Formula  Case  Method  Total spin-up minus spin-down population of the C atoms [electrons]  Total spin-up minus spin-down population of the Mg atoms [electrons]  Total spin-up minus spin-down population of the Si atoms [electrons]
4H-SiC  C-on-Si antisite defect paired with a substitutional Mg impurity at the Si site, 4H polytype, charge -1, spin 1/2, on the quasi-cubic site of Si and the quasi-cubic site of Si, about C1 symmetry  r2SCAN on HSE06 geometries  0.91  0.06  0.03